crystal; space group; case; theory; result
SnSr4Te5; Imm2; gap: HSE06, wavelength: 589, thickness: 500; r²SCAN with spin-orbit coupling, by independent particles and with the shift to HSE06's gap, where absorption reaches 1 per μm; absorption onset (α = 1 μm⁻¹) with SOC 1.20 eV
LaPbOF3; R3m; -; at 0 K, r²SCAN; "largest component of the clamped Pockels tensor 8.92 pm/V; maximum clamped electro-optic figure of merit n³r 54.2 pm/V; maximum clamped n³r/ε (ε along the applied field) 3.10 pm/V"
AlInCu2Te4; I-4; -; HSE06; net magnetic moment μ 0.00 μ_B/atom
BaZnGaSn2; I4mm; -; r2SCAN; r2SCAN square-wire resistivity ρ (w = 8 nm, T = 300 K) 23.8 μΩ·cm